Calculated properties

Within WC, Mg2PbSnS4 [P2/m] is found to have a harmonic mean of the directional hole effective masses of 0.321 m0.